Crystal, Case, Theory, Remark, Result
SiO2 on the {0001} faces of 4H-SiC, Si atom (bonded to 4 C at 1.84 to 1.92 Å; bonded to the added C; 5.7 Å into the 4H-SiC from the interface at the Si face (0001) of 4H-SiC) at interstitial C (charge +2; 6.8 Å into the 4H-SiC from the interface at the Si face (0001) of 4H-SiC) in a stack, r2SCAN ΔSCF on HSE06 geometries, atoms' shifts narrowly missed their lab check; one small model of the interface; the frozen core made Si's shifts 12% too large in test molecules, ΔBE(Si 2p) vs. the interior average of defect-free 4H-SiC 1.28 eV
SiO2 on (001) silicon, "Si atom (bonded to 3 Si at 2.33 to 2.38 Å and 1 Al at 2.41 Å; bonded to the added Al; 1.9 Å into the Si from the interface) at a Si dangling bond (backed by three Si, a model of the Pb1 centre) with Al in place of the Si (charge 0; 0.8 Å into the Si from the interface) in a stack", PBEsol ΔSCF on HSE06 geometries, atoms' shifts narrowly missed their lab check; one small model of the interface; the frozen core made Si's shifts 12% too large in test molecules, change in the same atom's Si 2p binding energy on introducing the defect -0.31 eV; Si 2p initial-state shift referenced to the same atom without the defect -0.27 eV; final-state (screening) contribution to the Si 2p binding energy shift relative to the same atom in the defect-free structure -0.04 eV
SiO2 on InGaZnO4 (both amorphous), Si atom (bonded to 4 O at 1.58 to 1.68 Å; 3.3 Å from the defect's centre; 0.3 Å into the amorphous SiO2 from the interface) at an O vacancy (charge +2; 3.2 Å into the amorphous SiO2 from the interface) in a stack, PBEsol ΔSCF on HSE06 geometries, atoms' shifts narrowly missed their lab check; one small model of the interface; includes a wider rearrangement of the stack; atoms move off their sites; the frozen core made Si's shifts 12% too large in test molecules, "silicon 2p binding energy minus its average over the interior of the amorphous SiO2 lacking the defect -0.04 eV; Si 2p binding energy shift due to initial-state effects, relative to the line averaged over the interior of the amorphous SiO2 before the defect is introduced 0.47 eV; Si 2p final-state shift, referenced to the mean peak position in the interior of the pristine amorphous SiO2 -0.51 eV"
La-doped HfO2/SiO2 on Si(001), Si atom (bonded to 3 O at 1.56 to 1.66 Å and 1 F at 1.66 Å; bonded to the added F; 0.6 Å into the amorphous HfO2 from the SiO2/HfO2 interface nearest the channel's upper face) at an O vacancy with added F (charge +1; at the SiO2/HfO2 interface nearest the channel's upper face) in a stack, PBEsol ΔSCF on HSE06 geometries, atoms' shifts narrowly missed their lab check; one small model of the interface; a final state kept from drawing electrons into an empty level; the frozen core made Si's shifts 12% too large in test molecules, change in the same atom's Si 2p binding energy on introducing the defect 1.31 eV; Si 2p initial-state shift referenced to the same atom without the defect 1.16 eV; final-state (screening) contribution to the Si 2p binding energy shift relative to the same atom in the defect-free structure 0.15 eV